Computed values

Task: estimate the the study of doping limits (r2SCAN, against HSE06's band edges) result for BaCu2O2 [I41/amd].
Answer: n-type doping limit (E$_{CBM}$ − E$_F$) 0.96 eV